Simulation summary

[RPBE ΔSCF on r2SCAN+rVV10 geometries] Ru(0001), with a quarter layer of O in hcp hollows (2×2), Sn atom (in C6H18N3Sn; bonded to 3 N, and to 2 Ru of the surface) of reacted Sn(NMe2)4 (split into C6H18N3Sn (on Ru) and C2H6N (on Ru)), coverage 0.99 per nm² (remark: its lab check passed, but had no case like this; its calibration, in a metal, may not carry over; other products may be lower): core-level Sn 3d5/2 binding energy (from the Fermi level, calibrated to one measured line) = 485.50 eV